## Pt5Zn6 [Immm]
r²SCAN results
N(EF) including spin-orbit coupling: 0.23 per eV per atom
E_coh with spin-orbit coupling: 3.68 eV/atom

## Ni3Pt2Si2 [C2/m]
r²SCAN results
distance between the nearest nickel and silicon atoms: 2.28 Å
distance between the nearest platinum and silicon atoms: 2.44 Å

## TiIr4Al3 [I4/mmm]
r²SCAN results
N(EF) including spin-orbit coupling: 0.31 per eV per atom
E_coh with spin-orbit coupling: 6.14 eV/atom

## Cr5Te4Se4 [C2/m]
r²SCAN results
elastic constant C11: 63.0 GPa
elastic constant C12: 36.9 GPa
elastic constant C13: 36.3 GPa
elastic constant C22: 92.9 GPa
elastic constant C23: 32.7 GPa
elastic constant C33: 83.6 GPa

## TlGdCu2F8 [I422]
r²SCAN results
theoretical bandgap: 1.84 eV

## C18H42O2OsP2 [P-1]
r2SCAN+rVV10 results
mean Bader charge on osmium atoms: 1.23 e
mean Bader charge on hydrogen atoms: 0.02 e
mean Bader charge on carbon atoms: -0.19 e
mean Bader charge on phosphorus atoms: 1.64 e
mean Bader charge on oxygen atoms: -0.92 e

## LaTi4Se8 [R-3m]
r²SCAN results
volume: 25.1 Å³/atom

## Zr2Rh3Ir3 [Pmmm]
r²SCAN results
B0: 259 GPa

## C13H13ClFNO6 [P21]
r2SCAN+rVV10 results
EFG tensor eigenvalue Vzz for N: -3.09 ×10²¹ V/m²
EFG asymmetry parameter η at the N site: 0.11
magnitude of the N quadrupole coupling constant: 1.52 MHz
highest NQR transition frequency for N: 1.19 MHz
EFG tensor eigenvalue Vzz for Cl: 34.9 ×10²¹ V/m²
EFG asymmetry parameter η at the Cl site: 0.10

## Ag2HgSnSe2S2 [C2], tin-119 Mössbauer spectra
r2SCAN+rVV10 results
chemical isomer shift of tin relative to SnO2 or CaSnO3: 1.58 mm/s
Sn quadrupole splitting: 0.13 mm/s
EFG tensor eigenvalue Vzz for Sn: -1.56 ×10²¹ V/m²
EFG asymmetry parameter η at the Sn site: 0.36

## Na2Tl3GaI6 [C2/m]
r2SCAN+rVV10 results
distance between the nearest sodium and iodine atoms: 3.21 Å
distance between the nearest gallium and iodine atoms: 3.26 Å
distance between the nearest thallium and iodine atoms: 3.45 Å

## NiPtGe2 [Pmc21]
r²SCAN results
number of 3d electrons per nickel atom in filled states: 8.9
Ni 3d-band center vs. EF (occupied states): -2.57 eV
number of 5d electrons per platinum atom in filled states: 8.9
Pt 5d-band center vs. EF (occupied states): -4.34 eV
number of 4s electrons per germanium atom in filled states: 1.5
Ge 4s-band center vs. EF (occupied states): -9.32 eV

## Ra2SrF6 [Immm]
r²SCAN results
electron DOS effective mass: 0.46 m0
conduction band effective density of states Nc at 300 K: 7.8e+18 cm^-3
energy separation between the two lowest conduction bands: 1.25 eV
effective mass (holes): 9.9 m0
density of states effective mass of holes: 15 m0
NV (300 K): 1.4e+21 cm^-3

## Sc2RuGa2 [C2/m]
r²SCAN results
reflectance (λ = 450 nm): 47 %
reflectance (λ = 550 nm): 51 %
reflectance (λ = 633 nm): 55 %
reflectance (λ = 650 nm): 56 %

## LaCoIrO6 [P312]
HSE06 results
theoretical Eg^dir: 1.73 eV

## Ni5SnGe [P4/mmm]
r²SCAN results
ε2^inter(0.5 eV): 42
ε2^inter(0.75 eV): 101
ε2^inter(1 eV): 66
ε2^inter(1.25 eV): 47
ε2^inter(1.5 eV): 32
ε2^inter(2 eV): 17